## 4H-SiC, fluorine interstitial defect adjacent to a silicon-on-carbon antisite defect, 4H polytype, charge +1, Cs symmetry, atom: the defect's F, with 2 Si as neighbours
r2SCAN meta-GGA results
Einstein frequency along the stiffest axis (all other atoms fixed): 806 cm-1
Einstein wavenumber along the intermediate principal axis (all other atoms fixed): 332 cm-1
Einstein wavenumber along the softest principal axis (all other atoms fixed): 257 cm-1

## low quartz (SiO2), missing oxygen atom adjacent to an aluminum-on-silicon substitution, charge +1, C1 symmetry, atom: the defect's Al, with 3 O as neighbours
HSE06 at r²SCAN's lattice results
Einstein frequency along the stiffest axis (all other atoms fixed): 691 cm-1